Computed values

Compound & Space group & Case & Theory & Electron affinity [eV] \\
\hline
Al2PAs & R3m & (11-20) face, slab thickness = 3.9 Å & PBE0@PBE & 3.14 \\